Computed values

| crystal | symmetry | case | method | remark | E_vac − E_VBM [eV] |
|---|---|---|---|---|---|
| Sr2SiO4(010) surface | Fddd | 10.2 Å film | r²SCAN | - | 4.99 |
| MgPbSe2(100) surface | C2/m | 16.2 Å film | WC | - | 4.40 |
| GeP | R-3m | sheet, 2 layers | r²SCAN+D3(BJ) | - | 5.38 |
| BaInTaO5(010) surface | C2/c | 9.7 Å film | PBEsol | - | 5.36 |
| Sn5SSe4(100) surface | I4/mmm | 4.2 Å film | r²SCAN | - | 5.01 |
| BeH2(110) surface | I-42d | 5.6 Å film | LDA | - | 7.31 |
| ZnInPS(11-20) surface | R3m | 8.0 Å film | HISS | - | 6.45 |
| FeBi2F8(001) surface | C2/m | 8.8 Å film | r²SCAN+rVV10 | - | 2.88 |
| BaSrNCl(11-20) surface | R3m | 15.7 Å film | PBEsol | - | 2.45 |
| wurtsalt ZnZrN2 | P3m1 | (11-20) surface, 6.5 Å film | r²SCAN+rVV10 | - | 4.57 |
| CdHg4SSe4(010) surface | Imm2 | 8.6 Å film | HSE06 | - | 5.93 |
| Al3PAs2(100) surface | C2 | 5.9 Å film | r²SCAN | - | 5.56 |
| Ga4AlAs5(010) surface | Cm | 4.0 Å film | HSE06@PBE | - | 5.72 |
| PbHfO3(010) surface | P2_1/m | 10.3 Å film | r²SCAN | - | 5.32 |
| Sr2RuH6(111) surface | Fm-3m | 13.0 Å film | HISS+SOC | - | 4.46 |
| RbCrCl3(100) surface | C2/c | 12.0 Å film | HSEsol | not the ground state | 5.26 |
| GaAlP2 | R-3m | (11-20) surface, 3.8 Å film | HSE06 | - | 5.51 |
| Ba2AuO2I | R-3m | (11-20) surface, 8.7 Å film | r²SCAN | - | 3.82 |
| PtSe2 | R-3m | nanosheet, 5 layers | v2-sregTM | - | 5.11 |
| CdZn4Se2Te3 | R3m | (11-20) surface, 8.4 Å film | PBEsol | - | 5.39 |
| LiNbWO6(100) surface | P-42_1m | 7.0 Å film | optB88-vdW | - | 7.81 |
| CaSb2F12 | C2 | sheet, 2 layers | HSE06+D3(BJ) | - | 12.45 |
| Ga3NAsSb(100) surface | Imm2 | 11.2 Å film | HSE06 | - | 4.65 |
| clinopyroxene SrCoGe2O6(001) surface | - | 10.5 Å film | HSE06 | - | 6.22 |